Simulation summary

Formula	Space group	Functional	μ0M [T]	Electron spin polarisation at εF [%]
In₂AuTi₃	#123	r²SCAN	0.087	19
RuFe₄Mo	#216	r²SCAN	1.54	-54
Cs2MgZn3F12	R-3m	r²SCAN	0.085	-100
EuI₂F	#194	r2SCAN+rVV10	0.60	77